Computed values

boron replacing germanium or silicon at the interface of Ti5Si3(0001) on Si0.5Ge0.5(111) (1.88 × 10¹⁴ atoms per square centimeter) was studied in r2SCAN meta-GGA (remark: another sort of site lies lower; an idealized interface; this method failed its lab check), where its change in the conduction-band Schottky barrier with dopant segregation (doped − undoped) equals -0.04 eV.

a β-AlIn0.25Ga0.75O3/β-In0.25Ga1.75O3 heterostructure grown on β-Ga2O3(−201) was studied in a dielectric-dependent hybrid + spin-orbit coupling, where its barrier height for electrons going from the first layer to the second layer equals -0.661 eV, its calculated band gap of the first layer equals 5.746 eV and its calculated band gap of the second layer equals 4.871 eV.